DFT results

crystal & symmetry & case & functional & magnetic moment per atom [Bohr magnetons per atom] \\
\hline
WV$_2$S$_2$Se$_4$ & P3m1 & +3% shear strain between [11-20] and [1-100] & rev-vdW-DF2 & 0.2 \\